Computed values

We ran r²SCAN on cubic AlFe₂W in Fm3̄m, #225 (remark: not the ground state) and found that its formation energy is 0.0 eV/atom. When orthorhombic Hf₂PbBaO₆ in Pmm2, #25 is calculated with r²SCAN, the formation energy is -3.3 eV/atom. We ran LAK on HfMoO4 in Cmmm (remark: doubtful: it includes the strain energy of another functional's geometry) and found that its formation energy is -3.0 eV/atom. We ran GGA-PBE on Hf3ZrN2 in Immm and found that its formation energy is -1.2 eV/atom. When rhombohedral Ge₂C₃ in R3m, #160 is calculated with rev-vdW-DF2, the formation energy is 0.8 eV/atom. We ran GGA-PBE on tetragonal TiZrSr₂O₆ in P4/mmm, #123 (remark: doubtful: it includes the strain energy of another functional's geometry) and found that its formation energy is -3.2 eV/atom. We ran MACE-MPA-0 (machine-learned potential) on tetragonal PbZrCa₂O₆ in P4/mmm, #123 and found that its formation energy is -2.4 eV/atom. We ran r²SCAN on tetragonal Ti₂AgScO₆ in I4̄2m, #121 and found that its formation energy is -2.9 eV/atom. We ran GGA-PBE on tetragonal In₂O₃ in P4̄m2, #115 (remark: doubtful: it includes the strain energy of another functional's geometry) and found that its formation energy is -1.2 eV/atom. As measured, In2O3 (Ia-3) has a formation enthalpy of -221.3 kcal/mol (298 K). We ran DFT-LDA on rock-salt GaP in Fm-3m (remark: doubtful: it includes the strain energy of another functional's geometry) and found that its formation energy is 0.0 eV/atom. When GaP (zincblende, F-43m) is measured, the formation enthalpy is -102.5 kJ/mol (300 K). When trigonal W₂Mo₂Se₅Te₃ in P3m1, #156 is calculated with DFT-LDA (remark: doubtful: it includes the strain energy of another functional's geometry), the formation energy is -0.4 eV/atom. When orthorhombic NiGe is calculated with GGA-PBEsol, the formation energy is -0.4 eV/atom.